Simulation summary

According to r2SCAN+rVV10, InSiSe3 in P-31m has a 1L electron affinity of 4.27 eV, a layer thickness z_max − z_min from atomic coordinates of 3.54 Å, a monolayer strain on release from the crystal of 0.0 %, a center-to-center distance between adjacent layers in the bulk of 6.79 Å and a shortest interatomic distance between layers of 3.89 Å. According to r2SCAN+rVV10, RhIrCl₆ in C2 has a 1L electron affinity of 4.76 eV, a layer thickness z_max − z_min from atomic coordinates of 2.62 Å, a monolayer strain on release from the crystal of 0.0 %, a center-to-center distance between adjacent layers in the bulk of 5.65 Å and a shortest interatomic distance between layers of 3.56 Å. According to r2SCAN+rVV10, PtTiTe₂ in P2₁/c has a 1L electron affinity of 4.46 eV, a layer thickness z_max − z_min from atomic coordinates of 4.73 Å, a center-to-center distance between adjacent layers in the bulk of 7.48 Å and a shortest interatomic distance between layers of 3.89 Å. According to r2SCAN+rVV10, AgScI₄ in P2/m has a 1L electron affinity of 4.50 eV, a layer thickness z_max − z_min from atomic coordinates of 3.48 Å, a center-to-center distance between adjacent layers in the bulk of 6.80 Å and a shortest interatomic distance between layers of 4.08 Å.